Simulation summary

When LaInSbN in P3m1 is calculated with HSE, the calculated smallest valence-to-conduction band separation at the same k-point is 1.29 eV and the ρ_calc is 6.41 g cm⁻³.

We ran r²SCAN on MnCo3Si6 in P-3m1 and found that its net spin moment is 0.0 μB/atom.

When Mg10Ni3O16 in C2/m is calculated with HSE, the net spin moment is 0.0 μB/atom.

We ran HSE on aragonite-type samarium borate (remark: 4f moments left out) and found that its net spin moment is 0.0 μB/atom.